formula & symmetry & functional & result \\
\hline
ScIrBi & F-43m & r2SCAN & average partial charge on scandium by Bader partitioning 1.62 e; average partial charge on iridium by Bader partitioning -1.64 e; average partial charge on bismuth by Bader partitioning 0.02 e \\
Al$_4$IrRh$_3$ & Pmmm, #47 & r2SCAN & average partial charge on rhodium by Bader partitioning -2.01 e; average partial charge on iridium by Bader partitioning -2.59 e; average partial charge on aluminum by Bader partitioning 2.15 e \\
LaAuOSe & Cmme & r2SCAN & average partial charge on lanthanum by Bader partitioning 2.06 e; average partial charge on gold by Bader partitioning 0.01 e; average partial charge on oxygen by Bader partitioning -1.35 e; average partial charge on selenium by Bader partitioning -0.72 e \\
Ga$_5$CoNb & P4/mmm, #123 & r2SCAN & average partial charge on niobium by Bader partitioning 0.83 e; average partial charge on cobalt by Bader partitioning -0.55 e; average partial charge on gallium by Bader partitioning -0.06 e \\
Sr2BiS4 & Pbam & r2SCAN+rVV10 & average partial charge on strontium by Bader partitioning 1.53 e; average partial charge on bismuth by Bader partitioning 1.43 e; average partial charge on sulfur by Bader partitioning -1.12 e \\
Ga3ZrI7 & Cm & r2SCAN+rVV10 & average partial charge on gallium by Bader partitioning 0.59 e; average partial charge on zirconium by Bader partitioning 1.99 e; average partial charge on iodine by Bader partitioning -0.54 e \\
Zn$_5$AgIr$_2$Mg$_2$ & P4/mbm, #127 & r2SCAN & average partial charge on magnesium by Bader partitioning 1.59 e; average partial charge on iridium by Bader partitioning -1.81 e; average partial charge on silver by Bader partitioning -0.22 e; average partial charge on zinc by Bader partitioning 0.13 e \\
Au$_4$Ba & C2/m, #12 & r2SCAN & average partial charge on barium by Bader partitioning 1.44 e; average partial charge on gold by Bader partitioning -0.36 e \\
AlPtLaN & P4/nmm, #129 & r2SCAN & average partial charge on lanthanum by Bader partitioning 1.78 e; average partial charge on platinum by Bader partitioning -1.91 e; average partial charge on aluminum by Bader partitioning 2.17 e; average partial charge on nitrogen by Bader partitioning -2.04 e \\
Mn$_2$Cs$_3$Br$_7$ & I4/mmm, #139 & r2SCAN+U+rVV10 & average partial charge on cesium by Bader partitioning 0.85 e; average partial charge on manganese by Bader partitioning 1.37 e; average partial charge on bromine by Bader partitioning -0.75 e \\
Mo$_3$NbTi$_2$ & Imma, #74 & r2SCAN & average partial charge on titanium by Bader partitioning 1.12 e; average partial charge on niobium by Bader partitioning 0.44 e; average partial charge on molybdenum by Bader partitioning -0.89 e \\
Fe2Pd4Pt & Immm & r2SCAN & average partial charge on iron by Bader partitioning 0.75 e; average partial charge on palladium by Bader partitioning -0.24 e; average partial charge on platinum by Bader partitioning -0.55 e \\